First-principles data

Al6PAs5 [C222], neutral antisite P on the Al sublattice (P(Al)) (next to 3 As and 1 P), 48 atoms per supercell, pure elements as reference; r²SCAN; formation energy 3.25 eV
Sc4Ru3Pd [P4/mmm], substitutional Ag impurity at the Pd site (Ag(Pd)), 1 out of 4; HISS; density of states within about 0.4 eV of the Fermi level 0.377 states/eV per atom
Y2CI2 [P-3m1], freestanding sheet, 1 monolayer; r2SCAN+D3(BJ); ionization potential 5.35 eV
Mo2C [P-31m], (10-10) slab, 18.0 Å thick film; optPBE-vdW; work function 4.59 eV [experimental value: Mo2C (phase not stated): work function = 4.74 eV]
YAu6Al [C2/m]; r²SCAN; volume 18.3 Å³/atom
HfCr3Ge2 [P63/mmc], neutral Cr vacancy (7-fold site), 36-atom cell; PBEsol (remark: doubtful); density of states within about 0.4 eV of the Fermi level 0.657 states/eV per atom; spin polarisation near the Fermi level -37.28 %; net spin moment of the cell 11.17 μB; largest spin moment on one atom 1.728 μB
Ag2HgGeSe3Te [Cm], (010) slab, 12.6 Å thick film; LDA (remark: doubtful: it includes the strain energy of another functional's geometry); surface energy 0.44 J/m2
Mg2RhAl3 [P63/mmc], neutral Mg vacancy, 36-atom cell, from the pure elements; HSE06 (remark: doubtful: it includes the strain energy of another functional's geometry); formation energy 1.81 eV
CsKS [P4/nmm], neutral Cs vacancy, 24-atom cell; r²SCAN; mean outward shift of the defect site's first shell of neighbours -0.054 Å; largest shift of a host atom 0.194 Å
Ag2AlBO4 [I-4], (100) slab, 4.8 Å thick film; r2SCAN+rVV10; electron affinity 3.27 eV
Cd2HgTe3 [Pmn21]; PBEsol (remark: doubtful: the gap is so narrow that the bands may be crossed or inverted); calculated band gap 0.08 eV
Sr2Pd3AuGa4 [P-4m2], neutral Ga vacancy (site 3 of 3), 30-atom cell; HSE06; density of states within about 0.4 eV of the Fermi level 0.378 states/eV per atom
La2CuZn4Ga3 [C222], substitutional Ag impurity at the Zn site (Ag(Zn)) (site 3 of 3), 1 out of 12; r²SCAN; lattice constant a 6.110 Å; lattice constant b 6.100 Å; lattice constant c 10.36 Å; mean distance from the doped site to its 5 nearest neighbours 2.650 Å; change in volume per atom 0.693 %
Mg2TiIn3S8 [R-3m], Ca substituting for Mg, 1 in 4; r²SCAN; density of states within about 0.4 eV of the Fermi level 0.173 states/eV per atom; spin polarisation near the Fermi level 90.20 %; net spin moment of the cell 1.995 μB; largest spin moment on one atom 0.814 μB
pyrite PtN2, (001) slab, 12.0 Å thick film; PBEsol; work function 5.02 eV
Sr2NiCu, (10-10) film, about 7 Å thick (on the ordered crystal's own axes), with Ag for the outermost Cu; SCAN+rVV10; work function 2.90 eV